Simulation summary

HSE06 gives a F–H defect pair (F_O–H_i) in monoclinic zirconium(IV) oxide (S = 1/2 center of charge +1 and roughly C1 symmetry, on the O site coordinated by 3 Zr at 2.09 Å on average) (remark: this charge is never the stable one) a sum of F atomic spin populations of 0.01 electrons, a sum of H atomic spin populations of 0.01 electrons, a sum of O atomic spin populations of 0.31 electrons and a sum of Zr atomic spin populations of 0.67 electrons. HSE06 predicts that F on O's site next to a vacancy of N in Si2N2O [Cmc21] (charge +1, spin 1/2, about C1 symmetry) (remark: this charge is never the stable one) has a sum of F atomic spin populations of 0.02 electrons, a sum of N atomic spin populations of 0.19 electrons, a sum of O atomic spin populations of 0.08 electrons and a sum of Si atomic spin populations of 0.71 electrons. DD-PBE0 on HSE06 geometries gives a vacancy–F defect pair (V_Ge–F_i) in zinc-blende SiGe (chemically ordered alloy, defect charge -2, total spin 1/2, approximate point group Cs) a sum of F atomic spin populations of 0.02 electrons, a sum of Ge atomic spin populations of 0.59 electrons and a sum of Si atomic spin populations of 0.39 electrons. r2SCAN on HSE06 geometries predicts that a F–N defect pair (F_O–N_O) in InGaZnO4 (indium gallium zinc oxide) [No. 10] (Ga and Zn ordered in rows, charge +1, spin 1/2, on the O site with 2 Ga and 2 Zn at a mean 2.03 Å and the O site with 3 In and 1 Zn at a mean 2.12 Å, about Cs symmetry) has a sum of F atomic spin populations of 0.01 electrons, a sum of Ga atomic spin populations of -0.02 electrons, a sum of In atomic spin populations of 0.00 electrons, a sum of N atomic spin populations of 0.83 electrons, a sum of O atomic spin populations of 0.15 electrons and a sum of Zn atomic spin populations of 0.03 electrons. HSE06 gives a F–N defect pair (F_O–N_O) in bixbyite diindium trioxide (+1 charge state, S = 1/2, symmetry close to C1) a sum of F atomic spin populations of 0.01 electrons, a sum of In atomic spin populations of 0.00 electrons, a sum of N atomic spin populations of 0.86 electrons and a sum of O atomic spin populations of 0.13 electrons. DD-PBE0 on HSE06 geometries predicts that O-site F in HfO2 (hafnium(IV) oxide) [No. 29] (S = 1/2 center of charge 0 and roughly C1 symmetry, on the O site coordinated by 3 Hf at 2.10 Å on average) (remark: this charge is never the stable one; the electron may be partly the host's own) has a sum of F atomic spin populations of 0.01 electrons, a sum of Hf atomic spin populations of 0.64 electrons and a sum of O atomic spin populations of 0.35 electrons. PBEsol on HSE06 geometries gives O-site F in α-quartz germanium(IV) oxide (0 charge state, S = 1/2, symmetry close to C1) (remark: this charge is never the stable one) a sum of F atomic spin populations of 0.10 electrons, a sum of Ge atomic spin populations of 0.46 electrons and a sum of O atomic spin populations of 0.44 electrons. PBEsol on HSE06 geometries gives interstitial F in alpha-quartz SiO2 [P3221] (charge 0, spin 1/2, about C1 symmetry) a sum of F atomic spin populations of 0.01 electrons, a sum of O atomic spin populations of 0.99 electrons and a sum of Si atomic spin populations of 0.00 electrons. HSE06 gives a Zn–F defect pair (Zn_Si–F_i) in elemental silicon-I (net charge 0, electron spin 1/2, roughly Cs local symmetry) a sum of F atomic spin populations of 0.02 electrons, a sum of Si atomic spin populations of 0.85 electrons and a sum of Zn atomic spin populations of 0.13 electrons. HSE06 gives a F–vacancy defect pair (F_N–V_Ga) in hexagonal gallium mononitride (net charge +2, electron spin 3/2, roughly Cs local symmetry) (remark: a state with opposed spins is lower; the ground state is unsure) a sum of F atomic spin populations of 0.01 electrons, a sum of Ga atomic spin populations of -0.03 electrons and a sum of N atomic spin populations of 3.02 electrons.